trigonal PbGeSi<sub>4</sub>(11-20) surface (P3m1), 4.1 Å thick layer
functional: PBE
surface energy per unit area: 0.76 J/m^2

cubic Li<sub>2</sub>PdAl intermetallic (F-43m), (110) slab, 4.3 Å thick layer
functional: PBEsol
remark: doubtful: it includes the strain energy of another functional's geometry
surface energy per unit area: 0.93 J/m^2

orthorhombic HfTiGe<sub>2</sub>Si<sub>2</sub>(110) surface (F222), 4.4 Å thick layer
functional: PBE
surface energy per unit area: 1.16 J/m^2

VCoSi (Pnma), (100) surface, 11.8 Å film
functional: RPBE
remark: doubtful: it includes the strain energy of another functional's geometry
surface energy per unit area: 3.04 J/m^2

β-NaFeO2-type ZnGeN<sub>2</sub>(100) surface, 8.3 Å thick layer
functional: PET-OMAD-S (machine-learned potential)
surface energy per unit area: 1.67 J/m^2

MnP-type PtGe(010) surface (Pnma), 9.2 Å thick layer
functional: r²SCAN
surface energy per unit area: 1.30 J/m^2

orthorhombic tungsten ruthenium oxide WRuO<sub>4</sub>(100) surface (Cmmm), 6.8 Å thick layer
functional: PET-OMAD-S (machine-learned potential)
surface energy per unit area: 1.26 J/m^2

zinc-blende AlP (F-43m), (110) surface, 5.8 Å film
functional: PBE+D3
remark: doubtful: it includes the strain energy of another functional's geometry
surface energy per unit area: 1.21 J/m^2